{"formula": "gaseous SiFBr2I⁻", "case": "doublet, anion of: dibromofluoroiodosilane", "xc": "ωB97X-D3(BJ)", "largest Br–Si–F bond angle [degrees]": 102, "minimum bond angle θ(Br–Si–I) [degrees]": 103, "largest Br–Si–I bond angle [degrees]": 150, "fluorine–silicon–iodine angle [degrees]": 95}